LDA (VWN) run on monoclinic phosphorus (P) in P2/m, monoclinic finished: N(E) within ~0.2 eV of EF = 0.041 states/eV per atom
DFT-PBEsol run on monoclinic NaCu2PSeS3 in Cm, monoclinic (remark: doubtful) finished: electron effective mass = 0.23 mₑ
DFT (LDA) run on rhombohedral CaCu3 in R-3m, rhombohedral finished: ΔEf = -0.07 eV/atom
DFT-r2SCAN run on Ag2CdGeS2Se2 in Fmm2 finished: calculated smallest direct gap = 0.512 eV